Formula  Space group  System  Functional  Wavenumber below which modes carry 50% of the heat in a polycrystal with 100 nm grains [cm^-1]  Wavenumber below which modes carry 90% of the heat in a polycrystal with 100 nm grains [cm^-1]
Ti<sub>2</sub>VO<sub>6</sub>  Pnnm, No. 58  at 300 K  r2SCAN+U  96  284
Co5AlO8  R-3m  at 300 K  r2SCAN+U  138  319
Ag<sub>3</sub>TaTe<sub>4</sub>  P-43m, No. 215  at 600 K  r2SCAN+rVV10  21  44
NiSnF<sub>6</sub>  R-3, No. 148  at 300 K  r2SCAN+U  73  167